- the coincidence interface of Si-terminated NiSi2(111) with O-terminated α-quartz SiO2(0001), matched at 7:4 surface cells, rotated by 19.1°, SiO2 strained by 2.4% and 2.4%: PBEsol (remark: not checked against measurements; an idealized interface; a lower structure may exist; the partner has distorted; the bare oxygen-rich face may have a lower form) work of cleaving inside the NiSi2, leaving its interfacial layer attached 2.81 J/m²